Simulation summary

We ran r2SCAN ΔSCF on r2SCAN+rVV10 geometries on a surface Ni atom (bonded to 5 Si, and to Cl of the adsorbate; 0.2 Å above the adsorbate-free surface's top heavy atom) beside reacted WCl5 (split into Cl4W (on Ni and Si) and Cl (on Si)) on bare (010) surface of NiSi (space group Pnma, b < a and b < c) (adsorbed at a surface density of 0.89 × 10¹⁴ per cm²) (remark: its lab check passed, but had no case like this; the thin slab distorts; the surface is metastable, as it has a lower form; its calibration, in a metal, may not carry over; other products may be lower) and found that its Ni 2p3/2 binding energy (referenced to the Fermi level, calibrated to one measured line) is 852.53 eV.